Simulation summary

Q: What does BEEF-vdW give for a (010)-oriented surface of SnCsF$_2$Br [Cm, monoclinic] (3.6-Å-thick slab)?
A: The ionization energy is 5.83 eV.